(2×1)-reconstructed Si0.5Ge0.5(100) surface with each dimer atom terminated by one hydrogen atom, etch step (*Si)GeH3 → *SiH + GeH2(g) (GeH2 leaving; once the site has reacted with 2 H2), before its 1.53 and 2.39 Å bonds break, the reacting Ge has bonded neighbors H at 1.53, 1.53, 1.54 Å and Si at 2.39 Å, simulation cell area 1.22 nm² by HSE06-D3(BJ)//r2SCAN+rVV10 (remark: its k-points omit Γ, so the gap may be too wide; may include the relief of strain in an etched pit; one random arrangement of the alloy) => computed gap of the thin slab with its surface states (after the step, with any gaseous product gone) 2.20 eV, highest occupied level of the slab (after the step, with any gaseous product gone, relative to vacuum) -5.28 eV, lowest unoccupied level of the slab (after the step, with any gaseous product gone, relative to vacuum) -3.08 eV
H-terminated Ge(111) (one H per surface Ge atom), etch step (*Ge)3GeH + HF(g) + H2O(g) → (*Ge)2GeHF + *GeH + H2O(g) (HF breaking the Ge-Ge back bond, with H2O as the proton's relay), A_cell = 1.25 nm² by r2SCAN+rVV10 (remark: its k-points omit Γ, so the gap may be too wide) => computed gap of the thin slab with its surface states (before the step) 1.49 eV, computed gap of the thin slab with its surface states (at the transition state) 1.42 eV, computed gap of the thin slab with its surface states (after the step, with any gaseous product gone) 1.55 eV